DFT results

Compound; Symmetry; Case; Method; Remark; Surface formation energy [J m-2]; measured
(33-1) BO3Sc surface; C2/c, no. 15; -; r2SCAN; -; 0.8; -
(110) BeCd3Te4 surface; P-43m, no. 215; -; r2SCAN+rVV10; -; 0.4; -
LaCrTeO6; P-31c; (10-13) surface; r2SCAN; may be polar; 1.2; -
Li7BaBi; P3m1; (0001) surface; PBEsol; -; 0.3; -
(001) Al3Ru4Ta surface; P4/mmm, no. 123; -; r2SCAN; -; 2.8; -
(211) BiGa15Sb16 surface; I-43m, no. 217; -; r2SCAN+rVV10; -; 0.7; -
(0001) N21Na6Ti14 surface; P-3, no. 147; -; r2SCAN; -; 1.1; -
(01-11) C5Y6 surface; P-3m1, no. 164; -; r2SCAN+rVV10; -; 1.2; -
(001) ordered RuGe0.5Si0.5 surface; P21, no. 4; -; r2SCAN; may be polar; 2.0; -
(001) C5TiW4 surface; Amm2, no. 38; -; r2SCAN; -; 3.1; -
(110) Ga3GePt2 surface; Pn-3m, no. 224; -; r2SCAN; -; 1.1; -
Ca5Al2; Ibam; (112) surface; r2SCAN; -; 0.7; -
(010) Ge2O9Sb2 surface; C2/c, no. 15; -; r2SCAN; -; 1.1; -
(100) Li2Mo2Se3 surface; P-1, no. 2; -; r2SCAN; -; 0.3; -
(11-1) Si4TaTi3 surface; Pm, no. 6; -; r2SCAN; -; 1.9; -
(112) Ba4Cu4La2O17Ta2 surface; P4/mmm, no. 123; -; r2SCAN; -; 1.1; -
LiVO2(OH)2; C2; (31-1) surface; r2SCAN+rVV10; -; 0.6; -
(21-30) Co3SiTa2 surface; P63/mmc, no. 194; -; r2SCAN; -; 3.0; -
(013) Ir2Nb3Pt6W surface; Amm2, no. 38; -; r2SCAN; -; 2.4; -
(101) In5N3Ni10Pd5 surface; P4/mmm, no. 123; no spin; r2SCAN; -; 1.4; -
(001) Al2MgO4 surface; P2/c, no. 13; -; r2SCAN; -; 1.8; Al2MgO4 (spinel, Fd-3m): mean surface energy 1.8 J/m² (surface enthalpy, derived indirectly, oxide melt solution calorimetry)
(0001) MoTaTi surface; P3m1, no. 156; -; r2SCAN; -; 2.6; -
(0001) Be11GeSe12 surface; P-31m, no. 162; -; r2SCAN; perhaps lowered by a distortion; 0.0; -
(213) Al4Cu9Sr surface; I4/mcm, no. 140; -; r2SCAN; -; 1.5; -